Simulation summary

compound & space group & case & theory & κ_C/(κ_P + κ_C) at 300 K (phonon BTE, ML potential) [%] & relative contribution of four-phonon processes to the scattering of heat-carrying modes at 300 K, from the Boltzmann transport equation with a machine-learned potential [%] & MFP below which phonons contribute 50% of κ_lat at 300 K (ML potential, BTE) [nm] & κ_L along a at 300 K (MLIP, BTE) [W m-1 K-1] & MLIP-based phonon thermal conductivity in the b direction at 300 K from Boltzmann transport theory [W m-1 K-1] & lattice thermal conductivity κ_L in the c direction at 300 K from the phonon BTE with a machine learning interatomic potential [W m-1 K-1] & measured \\
\hline
NiPtS2 & #25 & temperature: 300 & Boltzmann equation in PET-MAD, on a structure that the potential relaxed and DFT didn't & 0.40 & 6.9 & 107.3 & 19.99 & 30.26 & 23.48 & - \\
Be7SiN6 & #25 & temperature: 300 & Boltzmann equation in PET-MAD, on a structure that the potential relaxed and DFT didn't & 1.99 & 4.6 & 40.2 & 51.77 & 24.44 & 32.06 & - \\
cadmium germanium nitride & #122 & temperature: 300, grain: 20 & Boltzmann equation in PET-MAD, on a structure that the potential relaxed and DFT didn't & 0.71 & 4.8 & 282.5 & 26.66 & 26.66 & 23.39 & - \\
TlNdTe2 & #194 & temperature: 300 & Boltzmann equation in PET-OMat, on a structure that the potential relaxed and DFT didn't & 11.19 & 22.2 & 9.4 & 0.74 & 0.74 & 0.43 & - \\
magnesium oxide & #225 & temperature: 300 & Boltzmann equation in PET-OMat, on a structure that the potential relaxed and DFT didn't & 0.60 & 12.3 & 33.2 & 44.60 & 44.60 & 44.60 & thermal conductivity 37.7 W/(m K) (298 K), thermal conductivity 37.7 W/(m K) (cubic, 311 K) \\
MgAl2Te4 & #164 & temperature: 300 & Boltzmann equation in PET-OMAD, on a structure that the potential relaxed and DFT didn't & 1.58 & 9.4 & 31.7 & 5.87 & 5.87 & 0.57 & - \\
CaV2O5 & Pmmn & temperature: 300 & Boltzmann equation in PET-OMat, on a structure that the potential relaxed and DFT didn't & 7.69 & 10.5 & 6.5 & 4.08 & 4.94 & 2.69 & - \\
PbLa4Si3O13 & P63 & temperature: 300 & Boltzmann equation in PET-MAD, on a structure that the potential relaxed and DFT didn't & 60.79 & 13.1 & 2.1 & 0.69 & 0.69 & 1.15 & - \\
Cs2AgNbTe4 & #2 & temperature: 300 & Boltzmann equation in PET-MAD, on a structure that the potential relaxed and DFT didn't & 31.09 & 13.1 & 7.9 & 0.25 & 0.24 & 0.22 & - \\
K7NaGe6Si2 & #205 & temperature: 300 & Boltzmann equation in PET-MAD, on a structure that the potential relaxed and DFT didn't & 31.57 & 7.6 & 18.9 & 0.48 & 0.48 & 0.48 & - \\
Ba3NiC6 & #176 & temperature: 300 & Boltzmann equation in PET-MAD, on a structure that the potential relaxed and DFT didn't & 8.64 & 24.5 & 34.8 & 1.53 & 1.53 & 3.01 & - \\
CaSiTeO6 & #149 & temperature: 300 & Boltzmann equation in PET-MAD, on a structure that the potential relaxed and DFT didn't & 1.18 & 3.0 & 45.5 & 17.43 & 17.43 & 6.66 & - \\